## 4H-SiC (11-20) surface with all dangling bonds capped by H, reaction H* → H(g) (desorption of a radical) at a surface Si atom, 1.07 nm² cell
ωB97M-V//r²SCAN+rVV10 results
remark: not checked against measurements
E_desorption: 4.17 eV

## otherwise clean GaAs(001) with the β2(2×4) reconstruction, reaction CH3* → CH3(g) (desorption of a radical) at a surface Ga atom at the trench's edge, a neighbouring As bears nothing, 2.55 nm² cell
RPBE//r²SCAN+rVV10 results
remark: not checked against measurements
E_desorption: 1.21 eV